Computed values

PtGe [F-43m] by DFT-PBE → density of states within about 0.2 eV of the Fermi level 0.440 states/eV per atom, mean Fermi velocity 9.183 10⁵ m/s, elastic constant C11 100.9 GPa, elastic constant C12 99.64 GPa, elastic constant C44 -1.15 GPa
delta-HfN by r2SCAN+rVV10 → density of states within about 0.2 eV of the Fermi level 0.294 states/eV per atom, mean Fermi velocity 11.18 10⁵ m/s
KYGa₂Sb₂ [Pmm2], under 3 GPa pressure by DFT-PBEsol → density of states within about 0.2 eV of the Fermi level 0.344 states/eV per atom
β-Sc by DFT-PBEsol → density of states within about 0.2 eV of the Fermi level 2.513 states/eV per atom, mean Fermi velocity 2.327 10⁵ m/s, elastic constant C11 53.67 GPa, elastic constant C12 57.01 GPa, elastic constant C44 32.87 GPa
TaNb3AsP3 [Pmm2], +1.5% uniaxial strain along [100], other dimensions held by AM05 (remark: doubtful) → density of states within about 0.2 eV of the Fermi level 0.117 states/eV per atom
MnMoGe₂ [P2₁], -1% equibiaxial strain in (001) by DFT-PBE → density of states within about 0.2 eV of the Fermi level 0.583 states/eV per atom, spin polarisation near the Fermi level 2.30 %, largest spin moment on one atom 2.574 μB, energy relative to the unstrained cell 2.969 meV/atom, mean in-plane stress, positive in tension -3.068 GPa
hcp Fe, (0001) plane strained biaxially by +1.5%, remaining dimensions unchanged by DFT-PBE → density of states within about 0.2 eV of the Fermi level 1.229 states/eV per atom, mean Fermi velocity 3.645 10⁵ m/s
Ni₂Cu₃Al₅ [P4/mmm], [001]–[100] shear strain: +4.5% by DFT (LDA) → density of states within about 0.2 eV of the Fermi level 0.212 states/eV per atom, energy relative to the unstrained cell 9.117 meV/atom, shear stress 5.427 GPa